DFT results

HSE06 on r2SCAN geometries run on InGaZnO4 (amorphous, quench rate = 3 K/ps), O atom (bonded to 3 In; 3.30 Å from the defect) at interstitial H (charge +1; as a hydroxyl; nearest metals Ga at 2.5 Å, Ga at 2.5 Å, In at 2.7 Å, In at 2.7 Å and In at 3.0 Å) (remark: such values missed their lab check; a learned potential made the glass) finished: C_Q (e²qQ/h) of ¹⁷O = 5.02 MHz